First-principles data

Au<sub>4</sub>CuGa (Cmmm)
functional: DFT-PBEsol
ΔE<sub>f</sub>: -0.10 eV/atom

V6CrRu (Cmmm)
functional: MS2
remark: doubtful: it includes the strain energy of another functional's geometry
ΔE<sub>f</sub>: -0.18 eV/atom

GaNb<sub>6</sub>Sn (Pm-3)
functional: DFT-PBEsol
ΔE<sub>f</sub>: -0.20 eV/atom

CoGaRuZr (F-43m)
functional: DFT-HSE06
remark: doubtful: it includes the strain energy of another functional's geometry
ΔE<sub>f</sub>: -0.58 eV/atom

AsIn<sub>3</sub>PSb (P3m1)
functional: DFT-PBEsol
ΔE<sub>f</sub>: -0.11 eV/atom

V2CoNi2Si4 (P3m1)
functional: DFT-r2SCAN
ΔE<sub>f</sub>: -0.20 eV/atom

Al<sub>2</sub>CrMnPt<sub>4</sub> (P4/mmm)
functional: DFT-PBEsol
remark: not the ground state
ΔE<sub>f</sub>: -0.63 eV/atom

Cu<sub>6</sub>F<sub>8</sub>Sr (R-3)
functional: DFT-r2SCAN
ΔE<sub>f</sub>: -1.75 eV/atom